First-principles data

Q: What does HSE06 hybrid DFT give for F on O's site next to interstitial F in monoclinic HfO2 (P21/c) (charge +1, spin 1/2, on the O site with 3 Hf at a mean 2.08 Å, about C1 symmetry, nucleus: Hf with 7 O at 2.06 to 2.20 Å, 2.16 Å from the atom with the most spin) (remark: a lower, rearranged state exists; the isotropic part lacks core polarization)?
A: The ¹⁷⁷Hf isotropic hyperfine parameter a_iso is -19.2 MHz and the ¹⁷⁷Hf dipolar HFC A_dip (A∥ = A_iso + 2A_dip) is -0.78 MHz.

Q: What does HSE06 hybrid DFT give for a V_O-Al_Hf pair in ordered Hf0.5Zr0.5O2 (Pc, #7) (polar orthorhombic phase, Hf and Zr in alternate (001) planes, charge 0, spin 1/2, on the O site with 2 Hf and 2 Zr at a mean 2.19 Å, about C1 symmetry, nucleus: Hf with 7 O at 2.07 to 2.25 Å, 3.77 Å from the atom with the most spin) (remark: hardly checked against measurements for such a metal; the isotropic part lacks core polarization)?
A: The ¹⁷⁷Hf isotropic hyperfine parameter a_iso is 13.2 MHz and the ¹⁷⁷Hf dipolar HFC A_dip (A∥ = A_iso + 2A_dip) is 0.53 MHz.